a single Ti adatom on bare InAs(110)
functional: r2SCAN+rVV10
remark: functionals disagree on its spin
adatom–As bond length (shortest) at the lowest-barrier diffusion transition state: 2.43 Å
saddle-point height over the outermost atom of the clean surface, lowest-energy hopping path: 1.85 Å
Bader charge at the transition state of the lowest-barrier hop: 0.81 e
adatom spin moment magnitude (Hirshfeld) at the lowest-barrier hopping saddle point: 2.21 μB